First-principles data

PtRhCaSi2 (I-4m2) | r2SCAN | interband ε2 at 3 eV: 10 | interband ε2 at 5 eV: 6.0
InPtYb (P-62m) | r2SCAN | interband ε2 at 3 eV: 11 | interband ε2 at 5 eV: 6.1
LaYIn6 (P4/mmm) | r2SCAN | interband ε2 at 0.5 eV: 51 | interband ε2 at 0.75 eV: 27 | interband ε2 at 1 eV: 37 | interband ε2 at 1.25 eV: 41 | interband ε2 at 1.5 eV: 39 | interband ε2 at 2 eV: 24
Sc4GeAsS2 (P2/m) | r2SCAN | interband ε2 at 3 eV: 9.3 | interband ε2 at 5 eV: 7.1
Y6AuSe2S3 (C2/m) | r2SCAN | interband ε2 at 3 eV: 3.2 | interband ε2 at 5 eV: 4.3
Al2Au3NiZr2 (P3m1) | r2SCAN | interband ε2 at 0.5 eV: 43 | interband ε2 at 0.75 eV: 22 | interband ε2 at 1 eV: 23 | interband ε2 at 1.25 eV: 20 | interband ε2 at 1.5 eV: 17 | interband ε2 at 2 eV: 18
Ba2Ag3In4Ge (P-4m2) | r2SCAN | interband ε2 at 3 eV: 9.8 | interband ε2 at 5 eV: 5.2
YNiZn (Pnma) | r2SCAN | interband ε2 at 0.5 eV: 64 | interband ε2 at 0.75 eV: 61 | interband ε2 at 1 eV: 39 | interband ε2 at 1.25 eV: 32 | interband ε2 at 1.5 eV: 25 | interband ε2 at 2 eV: 19
IrNiLaGe2 (P4/nmm) | r2SCAN | interband ε2 at 0.5 eV: 45 | interband ε2 at 0.75 eV: 44 | interband ε2 at 1 eV: 26 | interband ε2 at 1.25 eV: 19 | interband ε2 at 1.5 eV: 16 | interband ε2 at 2 eV: 18
VSiAs (P4/nmm) | r2SCAN | interband ε2 at 3 eV: 24 | interband ε2 at 5 eV: 20
AuSrBa (P3m1) | r2SCAN+rVV10 | interband ε2 at 0.5 eV: 23 | interband ε2 at 0.75 eV: 26 | interband ε2 at 1 eV: 30 | interband ε2 at 1.25 eV: 21 | interband ε2 at 1.5 eV: 21 | interband ε2 at 2 eV: 7.3
Al3Ir4Sc (P4/mmm) | r2SCAN | interband ε2 at 0.5 eV: 43 | interband ε2 at 0.75 eV: 48 | interband ε2 at 1 eV: 30 | interband ε2 at 1.25 eV: 18 | interband ε2 at 1.5 eV: 15 | interband ε2 at 2 eV: 13
Y2Mg3Ni2 (Cmmm) | r2SCAN | interband ε2 at 3 eV: 9.5 | interband ε2 at 5 eV: 3.1
Os5Sc2B4 (Pbam) | r2SCAN | interband ε2 at 0.5 eV: 3.8 | interband ε2 at 0.75 eV: 9.5 | interband ε2 at 1 eV: 11 | interband ε2 at 1.25 eV: 14 | interband ε2 at 1.5 eV: 13 | interband ε2 at 2 eV: 17
IrNiCoV (Pmmm) | r2SCAN | interband ε2 at 0.5 eV: 46 | interband ε2 at 0.75 eV: 49 | interband ε2 at 1 eV: 53 | interband ε2 at 1.25 eV: 53 | interband ε2 at 1.5 eV: 62 | interband ε2 at 2 eV: 51
SnAl3Zn4Ba2 (P-4m2) | r2SCAN | interband ε2 at 0.5 eV: 54 | interband ε2 at 0.75 eV: 31 | interband ε2 at 1 eV: 16 | interband ε2 at 1.25 eV: 13 | interband ε2 at 1.5 eV: 18 | interband ε2 at 2 eV: 20
Hf4Ir7Ga6 (Im-3m) | r2SCAN | interband ε2 at 3 eV: 25 | interband ε2 at 5 eV: 10
CoLa2CaSr (P4/mmm) | r2SCAN | interband ε2 at 0.5 eV: 64 | interband ε2 at 0.75 eV: 37 | interband ε2 at 1 eV: 34 | interband ε2 at 1.25 eV: 27 | interband ε2 at 1.5 eV: 18 | interband ε2 at 2 eV: 15
Au2RhTa (I-4m2) | r2SCAN | interband ε2 at 3 eV: 23 | interband ε2 at 5 eV: 9.5
La2Mg4RuCu (Amm2) | r2SCAN | interband ε2 at 0.5 eV: 78 | interband ε2 at 0.75 eV: 44 | interband ε2 at 1 eV: 33 | interband ε2 at 1.25 eV: 26 | interband ε2 at 1.5 eV: 23 | interband ε2 at 2 eV: 18
SrYAu (P4/nmm) | r2SCAN | interband ε2 at 0.5 eV: 34 | interband ε2 at 0.75 eV: 20 | interband ε2 at 1 eV: 15 | interband ε2 at 1.25 eV: 15 | interband ε2 at 1.5 eV: 17 | interband ε2 at 2 eV: 14
Ta4CuTe4Se4 (F-43m) | r2SCAN | interband ε2 at 0.5 eV: 11 | interband ε2 at 0.75 eV: 22 | interband ε2 at 1 eV: 23 | interband ε2 at 1.25 eV: 12 | interband ε2 at 1.5 eV: 2.6 | interband ε2 at 2 eV: 6.7
Cr2CoNi (Pmmm) | r2SCAN | interband ε2 at 0.5 eV: 76 | interband ε2 at 0.75 eV: 54 | interband ε2 at 1 eV: 49 | interband ε2 at 1.25 eV: 37 | interband ε2 at 1.5 eV: 28 | interband ε2 at 2 eV: 33
AgKF5 (C2/m) | r2SCAN | interband ε2 at 3 eV: 1.8 | interband ε2 at 5 eV: 1.7